{"compound": "Sc2Si", "space_group": "I4/mcm, tetragonal", "method": "r2SCAN", "formation enthalpy [eV per atom]": -0.6}
{"compound": "Cu4(SO4)Se", "space_group": "P4/n, tetragonal", "method": "r²SCAN+rVV10", "formation enthalpy [eV per atom]": -0.7}
{"compound": "Li5V3O6F2", "space_group": "Pmma", "method": "r²SCAN+U", "formation enthalpy [eV per atom]": -2.6}
{"compound": "Au2RuO6", "space_group": "P-1, triclinic", "method": "r²SCAN+rVV10", "formation enthalpy [eV per atom]": -0.4}
{"compound": "CaY2Ag2O5", "space_group": "P21/m, monoclinic", "method": "r2SCAN", "formation enthalpy [eV per atom]": -2.6}
{"compound": "BiGa2O5", "space_group": "P4/nmm", "method": "r²SCAN+rVV10", "formation enthalpy [eV per atom]": -1.5}
{"compound": "Fe4CoBe2Si", "space_group": "I4/mcm", "method": "r2SCAN", "formation enthalpy [eV per atom]": -0.2}
{"compound": "Fe5Pd", "space_group": "F-43m, cubic", "method": "r2SCAN", "formation enthalpy [eV per atom]": 0.1}
{"compound": "Ni3AgAs3", "space_group": "R-3m", "method": "r²SCAN+rVV10", "formation enthalpy [eV per atom]": 0.0}
{"compound": "Sc2Si5Sb3", "space_group": "R-3m, rhombohedral", "method": "r²SCAN+rVV10", "formation enthalpy [eV per atom]": -0.1}
{"compound": "CaCeMnFeO6", "space_group": "P21, monoclinic", "method": "r2SCAN", "formation enthalpy [eV per atom]": -2.7}
{"compound": "W2N3", "space_group": "R-3c, rhombohedral", "method": "r2SCAN", "formation enthalpy [eV per atom]": -0.6}
{"compound": "SrFeSi2O6", "space_group": "Pbca", "method": "r²SCAN+U", "formation enthalpy [eV per atom]": -2.9}
{"compound": "Eu3Dy2Si3", "space_group": "I4/mcm", "method": "r2SCAN", "formation enthalpy [eV per atom]": -0.6}
{"compound": "Ni12OsTa7Te12", "space_group": "P2/m", "method": "r²SCAN+rVV10", "formation enthalpy [eV per atom]": -0.4}
{"compound": "Ni2MoO6", "space_group": "Pbcn", "method": "r²SCAN+U", "formation enthalpy [eV per atom]": -1.3}
{"compound": "NiInO3", "space_group": "R3, rhombohedral", "method": "HSE06", "formation enthalpy [eV per atom]": -1.3}
{"compound": "SbAs", "space_group": "R-3m, rhombohedral", "method": "r²SCAN+D4", "formation enthalpy [eV per atom]": 0.0}
{"compound": "BaS2", "space_group": "I4/mmm, tetragonal", "method": "r2SCAN", "formation enthalpy [eV per atom]": -1.6}
{"compound": "Th3SeS2", "space_group": "Immm, orthorhombic", "method": "r2SCAN", "formation enthalpy [eV per atom]": -1.9}
{"compound": "Ta3AgSi", "space_group": "P21/m, monoclinic", "method": "r2SCAN", "formation enthalpy [eV per atom]": -0.3}
{"compound": "SnNbF6", "space_group": "Cmce, orthorhombic", "method": "r²SCAN+rVV10", "formation enthalpy [eV per atom]": -3.0}
{"compound": "BiMg2Se3F", "space_group": "P21/c", "method": "r²SCAN+rVV10", "formation enthalpy [eV per atom]": -1.6}
{"compound": "CoPt2Te4", "space_group": "Fd-3m, cubic", "method": "vdW-DF-cx", "formation enthalpy [eV per atom]": -0.2}
{"compound": "Nb12CrGa5C6", "space_group": "Cm", "method": "r2SCAN", "formation enthalpy [eV per atom]": -0.5}
{"compound": "Ba3ScInN4", "space_group": "Pnna, orthorhombic", "method": "r2SCAN", "formation enthalpy [eV per atom]": -0.9}
{"compound": "NaLa2Os3O11", "space_group": "Pn-3, cubic", "method": "r2SCAN", "formation enthalpy [eV per atom]": -2.0}
{"compound": "PdB", "space_group": "P2/m, monoclinic", "method": "r2SCAN", "formation enthalpy [eV per atom]": -0.1}
{"compound": "VBO4", "space_group": "C2221", "method": "HSE06", "formation enthalpy [eV per atom]": -2.4}
{"compound": "YMgZrN3", "space_group": "C2/m, monoclinic", "method": "r2SCAN", "formation enthalpy [eV per atom]": -1.7}
{"compound": "Cu3TaO4", "space_group": "I-4", "method": "r2SCAN", "formation enthalpy [eV per atom]": -1.6}
{"compound": "ScZn2Ga", "space_group": "P4/mmm, tetragonal", "method": "r2SCAN", "formation enthalpy [eV per atom]": -0.4}